Q: What does PBEsol give for antiferrodistortive strontium titanium trioxide (ε_[100] = +1%, uniaxial)?
A: The strain energy is 0.950 meV atom⁻¹ and the uniaxial normal stress (compression negative) is 2.655 GPa.